{"compound": "amorphous SiO2 with 4.1 F per nm²", "system": "ligand transfer F* + BCl3 → Cl* + BFCl2, which hands Cl to a top Si atom (originally bonded to 3 O and 1 F), 1.45 nm² cell", "method": "HSE06-D3(BJ)//r2SCAN+rVV10", "remark": "r2SCAN+rVV10 missed its lab check on barriers; one patch of a glass that a learned potential made", "Ea from the adsorbed state [eV]": 1.64, "ETS − E_separated reactants [eV]": 1.13, "reverse activation energy from the adsorbed products [eV]": 1.40, "highest overall barrier between any state and a later state, with the desorption step counted [eV]": 1.64}
{"compound": "anatase titanium dioxide", "system": "Cu-for-Ti substitution, charge 0, spin 3/2, about C2v symmetry, nucleus: O with 2 Ti at 1.92 Å and 1 Cu at 1.97 Å, 1.97 Å from the atom with the most spin", "method": "DD-PBE0 on HSE06 geometries", "remark": "a lower, rearranged state exists", "¹⁷O hyperfine coupling (Axx + Ayy + Azz)/3 [MHz]": -17.1, "¹⁷O anisotropic HFCC A_aniso (A∥ = A_iso + 2A_aniso) [MHz]": -11.6, "Voronoi atomic spin population ρ [electrons]": 0.209}
{"compound": "Br-Ge(100) surface (2×1, 1 Br on each dimer atom)", "system": "etch step (*Ge)2(*GeBr)GeBr + HBr(g) → (*Ge)2GeBr2 + *GeHBr (HBr breaking the Ge-Ge dimer bond), supercell cross-section 1.28 nm²", "method": "rev-vdW-DF2//r2SCAN+rVV10", "remark": "r2SCAN+rVV10 missed its lab check on barriers", "Ea (from the adsorbed state) [eV]": 1.57, "energy of the transition state with respect to the infinitely separated reactants [eV]": 1.38, "backward activation energy Ea,b [eV]": 1.00, "overall barrier height (largest energy of any state relative to any preceding state) [eV]": 1.57}
{"compound": "monoclinic hafnium oxide", "system": "F-for-O substitution adjacent to a vacancy on the O sublattice, 4-fold Hf-coordinated O site (mean distance 2.20 Å) and 3-fold Hf-coordinated O site (mean distance 2.08 Å), total magnetic moment 1 μB for q = +2 and 0 μB for q = +1, metastable configuration for q = +2", "method": "HSE06 + one-dimensional multiphonon theory", "remark": "the pair isn't bound at some charges; other routes probably dominate; such values missed their lab check badly, and real capture can be far faster", "direct non-radiative multiphonon capture cross-section for electrons at room temperature, defect initially in charge state +2 [cm²]": 4.6e-18, "direct non-radiative multiphonon capture cross-section for electrons at 150 K, defect initially in charge state +2 [cm²]": 1.1e-18, "direct non-radiative multiphonon capture cross-section for electrons at 450 K, defect initially in charge state +2 [cm²]": 2.1e-17, "direct multiphonon electron capture coefficient at room temperature for the defect in charge state +2 [cm³/s]": 4.3e-11, "activation energy of the electron capture cross-section near 300 K, charge state +2 [eV]": 0.08}
{"compound": "SiH2(NHtBu)2 adsorbed on bare Ru(0001)", "system": "coverage 0.63 × 10¹⁴ cm⁻², molecular state", "method": "vdW-DF2", "remark": "the same calculation in r2SCAN+rVV10 missed its lab check; at best metastable, as a reacted form is lower in r2SCAN+rVV10", "adsorption energy, defined as E(adsorbate/surface) − E(surface) − E(free adsorbate) [eV]": -2.05}
{"compound": "the gas-phase dissociative ionization e⁻ + Al(O2CH) → Al⁺ + O2CH + 2 e⁻", "method": "r2SCAN-D4//ωB97X-D3(BJ)", "remark": "not checked against measurements", "thermodynamic threshold (T = 0 K) [eV]": 11.19}
{"compound": "substitutional N at the O site in amorphous InGaZnO4 quenched at 270 K/ps", "system": "O site with initial bond lengths O–Zn 2.00 and 2.00 Å, O–In 2.09 Å, O–Ga 2.26 Å, Fermi level at the CBM, chemical potentials from ½N2 and ½O2", "method": "r²SCAN", "remark": "a learned potential made the glass; not checked against measurements, and a related check on crystals missed; one site in one model", "formation energy in charge state -1 [eV]": 4.11}
{"compound": "polar orthorhombic (Pca21) Hf0.5Zr0.5O2 with Zn on 3.12% of the cation sites and compensating vacancies on 1.56% of the O sites", "system": "(111)-oriented film at 0% biaxial strain, single Zr16Hf15ZnO63 special quasirandom structure", "method": "r2SCAN+rVV10", "Born effective charge Z* of Zn (average) [e]": 2.40, "Born effective charge Z* of Hf (average) [e]": 5.22, "Born effective charge Z* of Zr (average) [e]": 5.30, "Born effective charge Z* of O (average) [e]": -2.63}
{"compound": "P21/c monoclinic phase of ZrO2 with Ce dopants occupying 9.38% of cation sites", "system": "zero stress, one Zr29Ce3O64 special quasirandom structure (SQS)", "method": "r2SCAN+rVV10", "mean Bader charge on Ce atoms [e]": 2.41, "mean Bader charge on Zr atoms [e]": 2.68, "mean Bader charge on O atoms [e]": -1.33}
{"compound": "the reaction CH3* → CH2* + H* on Sc/Si-terminated ScSi(010) (axes c < a < b)", "method": "optB88-vdW//rev-vdW-DF2", "remark": "the same calculation in rev-vdW-DF2 missed its lab check; the program warned about an electronic state", "forward barrier Ea,fwd, referenced to the adsorbed reactant [eV]": 1.63}
{"compound": "individual copper atom adsorbed on the (110) surface of tantalum under an equibiaxial compressive strain of 1.5%", "method": "PBEsol", "remark": "not checked against measurements", "lowest hopping diffusion barrier [eV]": 0.324}
{"compound": "silicon", "space_group": "Fd-3m", "system": "interstitial Cu at the extrinsic stacking fault on (111), charge state +1, relative to its most stable bulk site", "method": "r2SCAN (VASP)", "remark": "not checked against measurements; the reference site may not be converged", "site energy at 0.0 Å from the fault center with 6 Si neighbors [eV]": 0.021, "site energy at 0.4 Å from the fault center with 4 Si neighbors [eV]": -0.048, "site energy at 1.7 Å from the fault center with 6 Si neighbors [eV]": 0.003, "lower of 2 distinct segregation energies at 3.1 Å from the fault centre with 6 silicon neighbours [eV]": 0.035, "site energy ΔE for 6-fold Si coordination, 3.1 Å from the central plane of the planar defect (upper of 2 distinct values) [eV]": 0.221, "site energy at 4.6 Å from the fault center with 6 Si neighbors [eV]": 0.009}
{"compound": "zinc-blende InAs", "space_group": "F-43m", "system": "F on As's site, neutral, F relaxed off the site, like an interstitial beside a vacancy, 1e20 defects/cm³", "method": "HSE06 (partly with r2SCAN force constants) + T-matrix and Boltzmann transport", "remark": "the same calculation in r2SCAN missed its lab check; rough, as a distortion around the defect is nearly unstable", "mean phonon-defect scattering rate at 0.5 THz (mass perturbation only) [ns⁻¹]": 0.013, "mean phonon-defect scattering rate at 1 THz (mass perturbation only) [ns⁻¹]": 0.25, "mean phonon-defect scattering rate at 1.5 THz (mass perturbation only) [ns⁻¹]": 2.6, "mean phonon-defect scattering rate at 2 THz (mass perturbation only) [ns⁻¹]": 7.8}
{"compound": "gas-phase dissociative electron attachment e⁻ + CF2=CFCH=CH2 → C2F3 + C2H3⁻", "system": "parent molecule: 1,1,2-trifluoro-1,3-butadiene", "method": "ωB97M-V//ωB97X-D3(BJ)", "remark": "not checked against measurements", "thermodynamic threshold (T = 0 K) [eV]": 4.67}
{"compound": "gaseous MoBr2(CO)", "system": "name: dibromo(carbonyl)molybdenum", "method": "ωB97X-D3(BJ)", "centre-to-ligand Mo–Br distance [angstrom]": 2.443, "Mo–C distance [angstrom]": 2.049, "angle Br-Mo-Br [degrees]": 147, "smallest Br–Mo–C bond angle [degrees]": 106, "largest angle subtended at Mo by Br and C [degrees]": 107}
{"compound": "the reaction SiFCH3* → CH3* + SiF* on Si-terminated IrSi(011) (axes b < a < c)", "method": "RPBE//rev-vdW-DF2", "forward barrier Ea,fwd, referenced to the adsorbed reactant [eV]": 0.92}
{"compound": "Ag at the Σ7 (321)[-111] symmetric tilt grain boundary in fcc Cu", "system": "1.05 solute atoms per nm²", "method": "PBEsol", "remark": "the same calculation in r2SCAN missed its lab check", "ΔE_seg of the lowest-energy segregation site vs. the most stable bulk Cu site (negative = favourable) [eV]": -0.54}
{"compound": "aqueous-phase attack of the NH2O⁻ ion that cleaves the Si–N bond of SiF3-NHSiH3 (a cluster representing silicon nitride)", "system": "3 additional explicit water molecules, 1 M etchant, associative mechanism", "method": "DLPNO-CCSD(T)/CBS//B3LYP-D4 plus ωB97M-V/SMD solvation", "remark": "this method missed its lab check; the change with temperature is unreliable; ωB97M-V's Si-N barriers are far below those from measured etch rates", "log10 of the reaction rate per bond in 1/s from the Eyring equation at 80 °C with 1 M etchant": 6.3}
{"compound": "zinc-blende GaAs", "space_group": "F-43m", "system": "interstitial C, charge 0, spin 1, about Cs symmetry, nucleus: As with 4 Ga at 2.43 to 2.45 Å, 3.48 Å from the atom with the most spin, mean of 4 alike", "method": "HSE06", "⁷⁵As nuclear quadrupole coupling constant [MHz]": -15.5, "EFG asymmetry parameter η": 0.70, "Voronoi atomic spin population ρ [electrons]": 0.029, "site-projected net spin of s character (PAW sphere) [electrons]": 0.003, "p-projected spin magnetization within the atom's PAW sphere [electrons]": 0.015}
{"compound": "reaction Ni(CH2CHCH2)(Cp)* → Ni(CH2CHCH2)* + (Cp)* on Al/Ni-terminated NiAl(110) precovered with 12.8 Al per nm²", "system": "cell cross-section 0.94 nm^2", "method": "optB88-vdW//rev-vdW-DF2", "remark": "the same calculation in rev-vdW-DF2 missed its lab check on clean surfaces' barriers; DFT didn't follow the whole path; it binds differently on the clean surface; the clean surface's value is doubtful", "TS energy shift, covered minus clean surface, gas-referenced [eV]": -1.02}
{"compound": "3C-SiC", "space_group": "F-43m", "system": "K on C's site", "method": "r2SCAN with HSE06 band edges", "remark": "an unsure finite-size correction", "transition level ε(4+/3+) measured from the VBM [eV]": 0.59, "transition level ε(4+/3+) measured down from the CBM [eV]": 1.64, "transition level ε(3+/2+) measured from the VBM [eV]": 1.30, "transition level ε(3+/2+) measured down from the CBM [eV]": 0.93}
{"compound": "cyclo[CCCH2CH2CCHCHCH2]_ads → cyclo[CCCH2CHCCHCHCH2]_ads + H_ads at the rhodium (211) surface", "method": "harmonic transition-state theory on rev-vdW-DF2", "remark": "this method missed its lab check on barriers", "log10(kf/s⁻¹) at 200 °C": 7.7, "log10(kf/s⁻¹) at 300 °C": 8.7, "log10(kf/s⁻¹) at 400 °C": 9.3, "log10 kb (s⁻¹ per site, unit coverages) at 300 °C": 6.2}
{"compound": "O vacancy in the vicinity of the a-InGaZn4O7/a-HfO2 interface", "system": "0.9 Å into the amorphous InGaZn4O7 from interface 2, total charge 0, reaction: the O vacancy + H2 → 2 H on its cations", "method": "RPBE", "remark": "one path at one site in one model; not checked against measurements", "initial-state energy on the reaction path, measured from the bare neutral site and isolated H2 [eV]": 1.25, "EFS relative to neutral site + H2(g) [eV]": 1.08}
{"compound": "two-atom system of uncharged Se and Bi in free space", "system": "lowest state found, classical two-body scattering using the repulsive portion of V(R), COM collision energy", "method": "scalar-relativistic CCSD(T)", "remark": "not checked against measurements", "momentum transfer cross-section σmt at a collision energy of 100 eV [Å²]": 5.32, "momentum transfer cross-section σmt at a collision energy of 300 eV [Å²]": 3.41}
{"compound": "zinc oxide", "system": "Cu-for-Zn substitution adjacent to a N-for-O substitution, charge 0, spin 1, about C1 symmetry, nucleus: O with 4 Zn at 1.96 to 1.99 Å, 3.72 Å from the atom with the most spin", "method": "r2SCAN on HSE06 geometries", "remark": "in a test radical the isotropic part was over 25% off the all-electron value", "¹⁷O hyperfine coupling (Axx + Ayy + Azz)/3 [MHz]": -2.34, "¹⁷O anisotropic HFCC A_aniso (A∥ = A_iso + 2A_aniso) [MHz]": -2.22}
{"compound": "Mg substituting for Al at the 180° domain wall on (10-10) in wurtzite AlN", "system": "IDB*-type zigzag wall, -2% biaxial c-plane strain, defect charge -1, wall area per defect 92 Å², migration under a flat-wall constraint", "method": "PBEsol on r2SCAN+rVV10 geometries", "remark": "not checked against measurements; uncorrected for its images' field, which can attract the wall", "energy barrier for the DW to step through the point defect, easy direction of motion [eV]": 3.494, "harder-direction activation barrier for a domain-wall step across the defect [eV]": 3.687, "overall energy barrier for the domain wall to pass the defect, easier direction [eV]": 3.689, "maximum cumulative energy rise as the domain wall passes the defect, harder direction [eV]": 3.693}
{"compound": "a-InGaZnO (In:Ga:Zn = 1:1:2)", "system": "O atom (bonded to 2 In, 1 Ga and 1 Zn at 1.85 to 2.30 Å), pristine structure from quench run 1", "method": "HSE06 on r2SCAN geometries", "remark": "such values missed their lab check; a learned potential made the glass", "¹⁷O quadrupolar coupling constant C_Q [MHz]": 2.91}
{"compound": "surface dissociation step CH3C(CH2)NH* + * → CH3C(CH2)N* + H* on Ni/Si-terminated NiSi(111)", "method": "r2SCAN+rVV10//rev-vdW-DF2", "remark": "the same calculation in rev-vdW-DF2 missed its lab check", "forward barrier Ea,fwd, referenced to the adsorbed reactant [eV]": 1.52}
{"compound": "SnO2:Sb (P42/mnm, 3.12% of Sn sites, [Sb] = 8.6×10²⁰ cm⁻³)", "system": "neutral dopants in a periodic supercell, undoped r2SCAN lattice parameters, without SOC", "method": "r²SCAN", "remark": "the same calculation in HSE06 missed its lab check", "calculated dopant-induced band-gap change ΔEg between host-derived band edges [eV]": -0.108}
{"compound": "corundum (alumina)", "system": "Ge-for-Al substitution adjacent to a N-for-O substitution, charge 0, C1 symmetry, local vibrational mode: the only one", "method": "r²SCAN", "mode kinetic energy fraction on the defect N": 0.81, "fraction of the mode's kinetic energy on a Ge atom 1.79 Å from the defect's N atom": 0.03, "mode kinetic energy fraction on Al at 1.85 Å from the defect's N": 0.03, "tilt of the defect N atom's oscillation direction away from the c-axis [degrees]": 52}
{"compound": "rutile-phase TiO2 containing 2 Y in place of Ti and 1 vacant O site per 8 formula units", "system": "most stable configuration found, (101)-oriented film pseudomorphic on RuO2, P1 symmetry, axes of the ideal rutile cell", "method": "LDA", "remark": "the same calculation in r2SCAN+rVV10 missed its lab check; the rutile cell is partly reconstructed; the cell is polar, so this may be a frozen ferroelectric's response; r2SCAN+rVV10 missed a lab check of how strain shifts anatase's soft mode; undoped rutile TiO2 comes out much too soft", "soft-mode frequency ωs in the a direction [1/cm]": 92, "wavenumber of the soft transverse optical phonon polarised along b [1/cm]": 290, "soft phonon frequency for polarization along c [1/cm]": 92, "soft-mode fraction of the ionic dielectric constant along a": 0.13, "soft-mode fraction of the ionic dielectric constant along b": 0.11, "soft-mode share of the c-axis lattice permittivity": 0.25}
{"compound": "graphene with an adsorbed Al_5 cluster", "system": "most stable configuration found, no reaction with the surface", "method": "PBEsol", "remark": "the same calculation in r2SCAN+rVV10 missed its lab check; a larger cell may hold a lower, longer shape", "energy released per atom when isolated adatoms aggregate into the cluster (positive if exothermic) [eV]": 0.80, "E_detach (one atom to an isolated adatom) [eV]": 1.91, "ΔE per atom relative to bulk metal [eV]": 1.74, "binding energy per atom relative to free atoms (positive = bound) [eV]": 2.06, "fragmentation energy into adsorbed clusters of 3 and 2 atoms [eV]": 2.95}